Calculated properties

[HSE] TaRu₂In (Fm-3m, #225) (remark: doubtful): computed band gap Eg = 0.43 eV